Q: What does r2SCAN give for the orthorhombic OsIr(100) surface (Pmma) (slab: large)?
A: The r2SCAN-calculated nitrogen adsorption energy ΔE_N is -0.90 eV, the r2SCAN-calculated oxygen adsorption energy ΔE_O is -0.05 eV and the E_ads(N) − E_ads(O) (r2SCAN) is -0.85 eV.